Formula  Symmetry  System  Functional  Remark  Result
cubic magnesium antimonide Mg7Sb  Fm-3m, cubic  substitutional Mn on the Mg site (next to 12 Mg), 1 in 28  DFT (r2SCAN)  -  substitution energy 0.3 eV
monoclinic Ga2Al2AsSb3  Cm, monoclinic  neutral Sb-site vacancy (site 3 of 6), 48-atom cell, from the pure elements  hybrid DFT (HSE06)  doubtful: it includes the strain energy of another functional's geometry  formation energy 3.6 eV
orthorhombic scandium platinum germanide ScPtGe  Pnma, orthorhombic  substitutional Au on the Pt site, 1 in 8  DFT (r2SCAN)  -  lattice constant a 6.656 Å; lattice constant b 4.228 Å; lattice constant c 7.454 Å; mean distance from the doped site to its 10 nearest neighbours 2.860 Å; change in volume per atom 0.714 %
tetragonal intermetallic CaRuSn  P4/nmm, tetragonal  -  DFT (LDA)  -  density of states within about 0.2 eV of the Fermi level 0.379 states/eV per atom
intermetallic MgIr8  -  (110)-oriented film, about 12 Å thick ({100} on the underlying cubic axes), with Ru for the outermost Ir  HISS  -  work function 4.8 eV
Ga3NAsSb  Imm2  (010) surface, 7.8 Å film  r²SCAN+SOC  doubtful: the k-mesh, or the interpolation on it, may be too coarse  density of states within about 0.2 eV of the Fermi level 0.143 states/eV per atom
rhombohedral Sb3Se2  R-3m, rhombohedral  substitutional I on the Se site, 1 in 14  r²SCAN+rVV10  -  density of states within about 0.4 eV of the Fermi level 0.453 states/eV per atom
tetragonal calcium ruthenium carbide CaRu2C2  I4/mmm, tetragonal  neutral Ca-site vacancy, 25-atom cell  DFT (r2SCAN)  -  density of states within about 0.4 eV of the Fermi level 0.407 states/eV per atom
orthorhombic magnesium rhodium silicide MgRhSi2  Cmcm, orthorhombic  -  DFT (LDA)  -  density of states within about 0.2 eV of the Fermi level 0.292 states/eV per atom
Mg6Pt5Ag  -  (001) film, about 14 Å thick ({101} on the underlying tetragonal axes)  optB88-vdW  -  density of states within about 0.2 eV of the Fermi level 0.289 states/eV per atom
trigonal In3As2Sb  P-3m1, trigonal  -  PBEsol+D3(BJ)  -  density of states within about 0.4 eV of the Fermi level 0.490 states/eV per atom
monoclinic NaSeAsS  Cc, monoclinic  substitutional Mg on the Na site, 1 in 8  PBEsol+D3(BJ)  doubtful: it includes the strain energy of another functional's geometry  substitution energy -0.8 eV